Simulation summary

Crystal  Space group  Method  Result  expt.
zirconium indium nitride (Zr2InN)  P6_3/mmc  r2SCAN+rVV10  mass density 7.45 g/cm3; formation energy ΔEcp relative to the most competing phases -15 meV atom⁻¹; cohesive energy per atom 6.10 eV atom⁻¹; electronic DOS g(EF) 0.38 per eV per atom  density = 7.53 g/cm³ (theoretical density from lattice parameters)
AcNiGe3  I4mm  r²SCAN  mass density 8.48 g/cm3; formation energy ΔEcp relative to the most competing phases -10 meV atom⁻¹; cohesive energy per atom 4.55 eV atom⁻¹; electronic DOS g(EF) 0.22 per eV per atom  -
CsBeVO4  F-43m  r2SCAN+rVV10  mass density 3.74 g/cm3; formation energy ΔEcp relative to the most competing phases 8 meV atom⁻¹; cohesive energy per atom 5.72 eV atom⁻¹  -
ruthenium phosphide (RuP8)  C2/m  r²SCAN  mass density 3.62 g/cm3; cohesive energy per atom 3.93 eV atom⁻¹  -